DFT results

Pt8Sn (space group #139), (110) plane strained biaxially by +0.8%
functional: PBEsol
volume per atom: 16 Å³/atom

UGeO4 (space group #141)
functional: SevenNet-l3i5 (machine-learned potential)
formation enthalpy: -2.4 eV per atom

Ir2CuAl (space group #123)
functional: PET-OMat-S (machine-learned potential)
C44: 133.5 GPa
isotropic Poisson ratio (VRH): 0.313
longitudinal sound velocity v_l (polycrystalline): 4.918 km s⁻¹
transverse wave speed c_T in a polycrystalline solid: 2.564 km s⁻¹
θ_D from elastic constants: 359.5 K

SiGe5O12 (space group Cm), at 6 GPa
functional: optB88-vdW
calculated E_g^dir: 3.701 eV

RuOCl2 (space group #71), at 4 GPa
functional: vdW-DF2
electronic density of states near the Fermi level (within about 0.2 eV): 0.276 states/eV per atom
average electron speed at the Fermi level: 6.510 10⁵ m/s

Ti2CrN (space group #160)
functional: r2SCAN
net magnetization: 0.7 μ_B/atom

BaAsO3 (space group Fm-3m)
functional: PBEsol
formation enthalpy: -2.0 eV per atom

SrS3 (space group #41), +2.4% biaxial strain in (001), no Poisson relaxation
functional: r2SCAN
remark: doubtful: two programs disagree under PBEsol
average electron effective mass: 0.82 mₑ

InB2N3 (space group P63/m), at 3 GPa
functional: HSE06
calculated bandgap: 2.7 eV

LiS8 (space group #8)
functional: r2SCAN
shortest bond length from S to its first coordination sphere: 1.876 Å
first-shell S bond distance (max.): 1.907 Å

In2Zn2O5 (space group #164)
functional: revTPSS
remark: doubtful: it includes the strain energy of another functional's geometry
formation enthalpy: -1.3 eV per atom

awaruite (Ni3Fe)
functional: EAM (force field)
incompressibility: 298 GPa

Rb3TeO3F3 (space group #146), using the Cs3TeO3F3 cell parameters
functional: SevenNet-l3i5 (machine-learned potential)
C44: 9.56 GPa
isotropic Poisson ratio (VRH): 0.250
longitudinal sound velocity v_l (polycrystalline): 2.655 km s⁻¹
transverse wave speed c_T in a polycrystalline solid: 1.534 km s⁻¹
θ_D from elastic constants: 179.6 K

IrCu4Ag (space group P3m1)
functional: MACE-MPA-0 (machine-learned potential)
formation enthalpy: 0.1 eV per atom

Ti6CoGa2 (space group P-62m)
functional: PBEsol
volume per atom: 15 Å³/atom

Co2B (space group P63/mmc), on the lattice of Pt2B
functional: r2SCAN
net magnetization: 0.9 μ_B/atom
expt.: unstrained Co2B (I4/mcm): saturation moment per atom = 0.507 μB (printed per 3d atom)

HgCoS2 (space group #166)
functional: mBEEF
volume per atom: 19 Å³/atom

Ta2CoNiSi2 (space group #166)
functional: r2SCAN+rVV10
formation enthalpy: -0.1 eV per atom

CBrN (space group Imm2)
functional: HSE06+D3
volume per atom: 26 Å³/atom

Mo4C3 (space group #166)
functional: HSE06
volume per atom: 11 Å³/atom

ReCl6 (space group #162)
functional: r2SCAN+rVV10
calculated density: 4.010 g cm⁻³
avg. NN distance r_NN: 2.284 Å
cell parameter a: 5.923 Å
c-axis lattice parameter: 5.437 Å
avg. NN distance at the Re site (6 neighbors): 2.284 Å

Mo3Cr2 (space group #123), +2.4% axial strain along [001] at fixed cross-section
functional: PET-OMat-S (machine-learned potential)
energy difference ΔE with respect to the unstrained lattice: 10.17 meV per atom
uniaxial stress σ (positive in tension): 9.324 GPa

Mn4FeGe (space group Cmmm)
functional: MACE-MPA-0 (machine-learned potential)
frequency of the lowest Γ-point optical mode (negative values denote imaginary frequencies): 123.6 1/cm

BaEu4Y4 (space group #139)
functional: PET-OMat-S (machine-learned potential)
C44: 18.39 GPa
isotropic Poisson ratio (VRH): 0.262
longitudinal sound velocity v_l (polycrystalline): 2.597 km s⁻¹
transverse wave speed c_T in a polycrystalline solid: 1.474 km s⁻¹
θ_D from elastic constants: 145.0 K

CePt4In (space group F-43m), -2% biaxial strain in the (001) plane
functional: PBEsol
remark: doubtful: the average over energy may be far from the value at the Fermi level itself, and can even change the other way
electronic density of states near the Fermi level (within about 0.2 eV): 0.752 states/eV per atom

Nb2Ir3Co3 (space group #187)
functional: PBEsol+DMFT
maximum dynamically screened moment of a d shell in the paramagnetic state: 0.363 μ_B
maximum short-time (τ = 0) d-shell moment: 1.721 μ_B
mass enhancement factor: 1.520

MnFe5Ni2 (space group #139)
functional: WC
remark: doubtful: it includes the strain energy of another functional's geometry
formation enthalpy: 0.1 eV per atom

lonsdaleite (C) (space group P63/mmc)
functional: LDA
remark: without LO-TO splitting
ω_max(Γ): 1344 1/cm
expt.: C (diamond, Fd-3m): highest zone-centre phonon = 1332 cm⁻¹ (single crystal, Raman)

La4IrO7 (space group #12), uniaxially strained by -1.5% along [010]
functional: SevenNet-0 (machine-learned potential)
volume per atom: 16 Å³/atom

ZnTiF6 (space group #225), at 8 GPa
functional: GW (G0W0 from r2SCAN)
calculated E_g^dir: 8.593 eV

Fe13Ge3 (space group #221), (001) plane strained biaxially by -0.75%
functional: r2SCAN
net magnetization: 2.1 μ_B/atom

BaMgAg2P2O8 (space group #147)
functional: r2SCAN
remark: doubtful
m_h* (harmonic average over directions): 1.687 mₑ